{"compound": "Zr3Ti4As4", "space_group": "No. 71", "system": "germanium dopant on an arsenic site (Ge_As) (8-fold site), 25% Ge", "method": "r2SCAN+D3(BJ)-ATM+SOC", "density of electronic states g(E) within roughly 0.4 eV on either side of the Fermi level [states/eV per atom]": 0.654}
{"compound": "Ca2MgZn3", "space_group": "No. 194", "system": "cadmium dopant on a magnesium site (Cd_Mg), 1 in 6", "method": "DFT (LDA)", "density of electronic states g(E) within roughly 0.4 eV on either side of the Fermi level [states/eV per atom]": 0.539}
{"compound": "Nb3Te4", "space_group": "No. 176", "system": "gold dopant on a niobium site (Au_Nb), 1 in 12", "method": "DFT (r2SCAN)", "density of electronic states g(E) within roughly 0.4 eV on either side of the Fermi level [states/eV per atom]": 0.403}
{"compound": "BaNiSb", "space_group": "P213", "method": "hybrid DFT (HSE06)", "density of electronic states g(E) within roughly 0.4 eV on either side of the Fermi level [states/eV per atom]": 0.506}
{"compound": "Y5Zn2Bi", "space_group": "I4/mcm", "method": "hybrid DFT (HSE06)", "density of electronic states g(E) within roughly 0.4 eV on either side of the Fermi level [states/eV per atom]": 0.618}
{"compound": "YScAg4", "space_group": "P4/mmm", "system": "Hf substituting for Y, 1 in 4", "method": "optPBE-vdW", "density of electronic states g(E) within roughly 0.4 eV on either side of the Fermi level [states/eV per atom]": 0.444}
{"compound": "Nb2VO6", "space_group": "P42/mnm", "system": "neutral O vacancy (site 2 of 2), 36-atom cell", "method": "hybrid DFT (HSE06)", "remark": "not the ground state", "density of electronic states g(E) within roughly 0.4 eV on either side of the Fermi level [states/eV per atom]": 0.068, "spin polarisation of the electronic states near the Fermi level [%]": 51.96, "net spin magnetic moment per cell [μB]": 8, "maximum local spin moment [μB]": 2.062}
{"compound": "ZrTiMoIr", "space_group": "No. 216", "system": "neutral titanium on the iridium site (Ti_Ir), 32-atom cell", "method": "MS-B86bl", "density of electronic states g(E) within roughly 0.4 eV on either side of the Fermi level [states/eV per atom]": 0.666}